First-principles data

ZnBa2, (110)-oriented slab, about 12 Å thick, with Ca for the outermost Ba by HSE06 => vacuum work function 2.96 eV
SrRu2GeAs (space group I4mm), (100) surface, 8.5 Å film by MS-PBEl => vacuum work function 3.82 eV
PdCoV2 (space group P4/mmm), (110)-oriented surface, 7.4 Å film by r2SCAN+rVV10 => vacuum work function 4.40 eV
TaVC2, (100)-oriented slab, about 13 Å thick by HSEsol => vacuum work function 3.92 eV
PtVSe3Te, atomically thin sheet by PBEsol (remark: doubtful) => vacuum work function 4.80 eV
Hf3Ti2C2N3 (space group Imm2), (010) surface, 6.7 Å film by r2SCAN => vacuum work function 2.76 eV
Pt6Fe7 (space group R-3m), (10-11)-oriented surface, 12.2 Å film by PBEsol => vacuum work function 4.96 eV
MgAg3Ga3, (10-11) film, about 13 Å thick (on the ordered crystal's own axes) by r2SCAN => vacuum work function 4.37 eV
Sc2Pt4AlGe (space group Amm2), (010) surface, 5.3 Å film by HSE06 => vacuum work function 4.07 eV
Ir3RhAl4 (space group I4/mmm), (100) surface, 6.3 Å film by r2SCAN => vacuum work function 5.01 eV
MgSc2Ir (space group P4/mmm), (110) surface, 4.4 Å film by TM => vacuum work function 3.48 eV
RuCo2Ni2 (space group C2/m), (100) surface, 3.6 Å film by PBEsol => vacuum work function 4.97 eV
Cu4Pt5 (space group I4/mmm), (100)-oriented surface, 16.1 Å film by r2SCAN+SOC => vacuum work function 4.86 eV
Rh3Mn2Sb (space group P-3m1), (10-10)-oriented surface, 11.3 Å film by HSE06 => vacuum work function 4.19 eV
Nb3TiC2N2 (space group I4/mmm), (100)-oriented surface, 6.6 Å film by HSE06 => vacuum work function 3.18 eV
WYO4 (space group C2/c), (010)-oriented surface, 10.9 Å film by SG4 => vacuum work function 3.39 eV
USb (space group Fm-3m), (110) surface, 8.6 Å film by PBEsol => vacuum work function 3.80 eV
Mg6Y2Zr (space group P6/mmm), (10-10) surface, 7.7 Å film by HSE12s => vacuum work function 3.76 eV
Ni5Pt (space group P-3m1), (10-10)-oriented surface, 4.4 Å film by r2SCAN => vacuum work function 4.74 eV
copper carbodiimide (space group Cmcm), (100)-oriented surface, 7.4 Å film by r2SCAN => vacuum work function 5.57 eV
GaMg3 (space group Pm-3m), (311)-oriented surface, 11.7 Å film by HSE06 => vacuum work function 3.66 eV
Y2Sc2CSb2 (space group I4/mmm), (100) surface, 11.1 Å film by r2SCAN+rVV10+SOC => vacuum work function 3.37 eV
Zr4HfC4N (space group I4/mmm), (110)-oriented surface, 9.3 Å film by HSEsol => vacuum work function 3.61 eV
GaCu2Mn (space group Fm-3m), (110)-oriented surface, 8.3 Å film by r2SCAN => vacuum work function 4.55 eV
Pd3Ta2 (space group I4/mmm), (110)-oriented surface, 6.0 Å film by r2SCAN => vacuum work function 4.42 eV
NbTiSb (space group I4mm), (100)-oriented surface, 5.3 Å film by r2SCAN => vacuum work function 3.56 eV
Mg2InN (space group P63/mmc), (11-20) surface, 8.0 Å film by HSE06 => vacuum work function 3.79 eV
MgNbPt2 (space group P4/mmm), (110) surface, 10.1 Å film by MS-PBEl => vacuum work function 4.35 eV
ScNi2Ge2 (space group I4/mmm), (100) surface, 3.9 Å film by BEEF-vdW => vacuum work function 4.59 eV
Mo3Nb2 (space group R-3m), (10-11)-oriented surface, 11.2 Å film by LDA => vacuum work function 3.70 eV
Ag4LaBa3 (space group P4/mmm), (110)-oriented surface, 11.1 Å film by HSE06 => vacuum work function 2.37 eV
Al12Ti (space group Im-3), (001)-oriented surface, 3.8 Å film by LDA => vacuum work function 4.33 eV